Simulation summary

According to PBE+D3(BJ), Al4GaIn5P10 in Pm, no. 6 (remark: doubtful: it includes the strain energy of another functional's geometry) has an E_mix (ref. Ga3Al2P5 and In3Al2P5, both Cm) of 3.901 meV per atom.